Compound  Symmetry  Functional  Mean hole mass in r2SCAN [mₑ]  Density-of-states mass of the electrons [mₑ]  Electron mass in the lightest direction [mₑ]  Electron mass in the heaviest direction [mₑ]  Electrons' distance to the next band at their edge [eV]  Density-of-states mass of the holes [mₑ]
GaY2TlS4  R-3m, #166  a calculation of effective masses (r2SCAN on HSE06's structure, without spin-orbit coupling)  0.37  2.91  1.03  3.01  0.12  0.39
Pb2ZrTiO6  R3m  a calculation of effective masses (r2SCAN on HSE06's structure, without spin-orbit coupling)  0.70  3.82  1.57  1.74  0.00  1.84
cubic lead hafnate  -  a calculation of effective masses (r2SCAN on HSE06's structure, without spin-orbit coupling)  1.40  0.63  0.30  0.30  1.95  4.52
Ba2TaSbO6  R3  a calculation of effective masses (r2SCAN on HSE06's structure, without spin-orbit coupling)  0.91  1.24  0.98  1.55  0.33  0.91